Simulation summary

Compound  Space group  System  Functional  Perpendicular strain ε_⊥ along the (0001) normal [%]
CoNi3Si4  R3  -2% biaxial strain parallel to (0001)  PBE  1.922